Computed values

* a Si dangling bond (backed by three Si) near the interface of HfO2 on Si(001), 0.6 Å into the Si from interface 1, the upper (001) face of Si against HfO2, total charge 0, reaction: Si• + NH3 → Si-NH2 + H: r²SCAN+rVV10 (remark: one path at one site in one model; the bonds that change differ from those named; the released atom ends up bonded, not free; the products have a lower arrangement; not checked against measurements) back-reaction barrier, E_b,rev 0.81 eV
* clean Si(100) surface in the p(2×2) buckled-dimer reconstruction, etch step (*Si)2(*SiI)SiI → the surface without it + SiI2(g) (SiI2 leaving, with its neighbour's I; once the site has reacted with 1 I2), 1.18 nm² surface cell: rev-vdW-DF2//r²SCAN+rVV10 (remark: r2SCAN+rVV10 missed its lab check on barriers; for the first to leave a perfect terrace; it's only for a move to another site; the saddle may be that of another motion) reverse activation energy from an intermediate 0.56 eV
* arsenic dangling bond with two Ga back-bond neighbors near the interface between Al2O3 and As-terminated GaAs(001), 0.7 Å into the GaAs from interface 1, the upper As-terminated (001) face of GaAs against Al2O3, total charge 0, reaction: As-H + H′2 → As-H′ + HH′: r²SCAN+rVV10 (remark: one path at one site in one model; an end point may not be fully relaxed; more than one step, with one saddle converged; the path dips below its end; not checked against measurements) back-reaction barrier, E_b,rev 1.09 eV
* Si dangling bond (three O back bonds) near the SiO2/Si(001) interface (model 3), 3.6 Å into the amorphous SiO2 from interface 2, total charge 0, reaction: Si• + H2O → Si-OH + H: hybrid DFT (HSE06) (remark: one path at one site in one model; the bonds that change differ from those named; the products have a lower arrangement; not checked against measurements) back-reaction barrier, E_b,rev 0.85 eV
* •Ga≡As3 defect near the HfO2/GaAs(110) interface, 1.0 Å into the GaAs from interface 2, the lower (110) face of GaAs against HfO2, total charge 0, reaction: Ga• + NH3 → Ga-NH2 + H: r²SCAN+rVV10 (remark: one path at one site in one model; the released atom ends up bonded, not free; not checked against measurements) back-reaction barrier, E_b,rev 0.94 eV
* hydroxylated monoclinic HfO2(-111), with 2.3 terminal OH and 2.3 bridging OH per nm², reaction O-SiH3* + H2O → O-SiH2(OH)* + H2 (co-reactant's ligand exchange; following O-H* + SiH3(NiPr2) → O-SiH3* + HNiPr2; the grafted Si is bonded to two O of the surface), 1.31 nm² cell: RPBE//r²SCAN+rVV10 (remark: r2SCAN+rVV10 missed its lab check on barriers; a higher saddle may lie on the way; a state may be no true minimum; the barrier may be largely the molecule's release from another site) reverse barrier height measured from the adsorbed product state 1.61 eV
* Co(0001) bearing 1.2 terrace F per nm², etch step *CoF + *F → CoF2(g) (the Co is an adatom, and takes F from the terrace), 0.84 nm² surface cell: r²SCAN+rVV10 (remark: not checked against measurements; the product is barely a minimum) activation energy of the reverse reaction, measured from the adsorbed products 0.02 eV
* α-Al2O3(0001) hydroxylated to 5.1 terminal OH and 5.1 bridging OH per nm², etch step *Al + *OH + HCl(g) → *Al-Cl + H2O(g) (HCl turning OH into H2O), 1.37 nm² surface cell: RPBE//r²SCAN+rVV10 (remark: not checked against measurements; a barrierless path may exist; a higher saddle may lie on the way; the saddle covers only a later part of the step; the saddle covers only part of the step) activation energy of the reverse reaction starting from the adsorbed products 0.32 eV
* an As dangling bond (backed by one As, one Ga and one In) near the interface of Al2O3 on As-terminated In0.5Ga0.5As(001), 1.4 Å into the In0.5Ga0.5As from interface 2, the lower As-terminated (001) face of In0.5Ga0.5As against Al2O3, total charge 0, reaction: among the atoms of As-H + HF, a step that breaks As-H, As-H and Al-F and forms As-F and H-H: RPBE (remark: one path at one site in one model; a more direct path may be much lower; the end is hardly a minimum; the climb out of an intermediate well exceeds this barrier; more than one step, with one saddle converged; no saddle lies above both ends; not checked against measurements) back-reaction barrier, E_b,rev 0.00 eV
* an O vacancy near the interface of Al2O3 on Al0.25Ga0.75N(0001), 1.1 Å into the amorphous Al2O3 from interface 1, the Ga face, (0001), of Al0.25Ga0.75N against Al2O3, total charge +2, reaction: H in the O vacancy + H on a nearby anion → the vacancy + H2: HISS (remark: one path at one site in one model; not checked against measurements) back-reaction barrier, E_b,rev 0.22 eV
* otherwise clean Si(001)-(2×1) with a Ge top layer, reaction SiHCl2* → SiHCl* + Cl* (decomposition of an adsorbed fragment; the group's Cl moves to a surface Ge atom that is three or more bonds from its site, and its Si atom bonds to a surface Ge atom that is two bonds from its site) at the two atoms of one dimer (Ge-SiHCl2 and Ge-H), 2.36 nm² surface cell: HSE06-D3(BJ)//r²SCAN+rVV10 (remark: r2SCAN+rVV10 missed its lab check on barriers; the reference surface relaxed to a lower form) reverse barrier height E_b,rev 0.40 eV
* clean MgO(100) surface, ligand transfer O* + SiF4 → O-SiF3* + F*, which hands F to a top Mg atom (originally bonded to 5 O), 1.41 nm² surface cell: r²SCAN+rVV10 (remark: not checked against measurements; a higher saddle may lie on the way; a lower path may exist; includes a rearrangement of the surface; the saddle covers only a later part of the step; the saddle covers only part of the step; the saddle may be that of another motion) transition-state energy relative to the final state, E_TS − E_FS 0.04 eV
* hydroxylated α-cristobalite SiO2(101) with 4.9 single silanols per nm², reaction O-SiH2(NEt2)* + H2O + H2O → O-SiH2(OH)* + HNEt2 + H2O (co-reactant's ligand exchange; following O-H* + SiH2(NEt2)2 → O-SiH2(NEt2)* + HNEt2; the grafted Si is bonded to one O of the surface), 1.63 nm² surface cell: HSE06-D3(BJ)//r²SCAN+rVV10 (remark: r2SCAN+rVV10 missed its lab check on barriers; a higher saddle may lie on the way) back-reaction barrier (largest minimum-to-saddle climb) 1.14 eV
* V_O near the m-HfO2(001)/a-SiO2 interface, 0.8 Å into the monoclinic HfO2 from interface 2, total charge 0, reaction: among the atoms of the O vacancy + H2, a step that forms Hf-H: RPBE (remark: one path at one site in one model; a more direct path may be much lower; a doubtful saddle; no saddle lies above both ends; not checked against measurements) back-reaction barrier, E_b,rev 1.70 eV
* H-covered AlN(0001), reaction Ga(C2H5)3(g) + H* → Ga(C2H5)2* + C2H6(g) (exchange with a surface group; the molecule's C atom bonds to the surface group's H atom, and the rest of the molecule stays on the surface) at a surface Al atom, H on three top atoms in four, 1.00 nm² cell: rev-vdW-DF2//r²SCAN+rVV10 (remark: not checked against measurements; a higher saddle may lie on the way; a lower path may exist; other bonds change too; the saddle covers only a later part of the step; the saddle covers only part of the step) reverse reaction barrier relative to the adsorbed product state 2.19 eV
* clean (001) surface of germanium with 2×1 periodicity, reaction SnCl2(g) → SnCl2* (addition to dangling bonds; the Sn atom bridges the two sites) at neighbouring atoms of two dimers in one row (bare Ge and bare Ge), 2.56 nm² surface cell: RPBE//r²SCAN+rVV10 (remark: r2SCAN+rVV10 missed its lab check on barriers; a barrierless path may exist; a lower path may exist; other bonds change too; the saddle may be that of another motion) reverse barrier height E_b,rev 0.24 eV